First-principles data

At the GGA-PBEsol level, substitutional gallium on the germanium site in TiCoGe (Pnma) (substituted fraction x = 1/8) shows an average DOS within approximately ±0.4 eV of the Fermi level of 0.753 states/eV per atom.
According to GGA-PBEsol, a (001) slab of Cu4ZrS4 (I-42m) (d_slab = 10.7 Å) has a surface energy per unit area of 0.2 J m-2.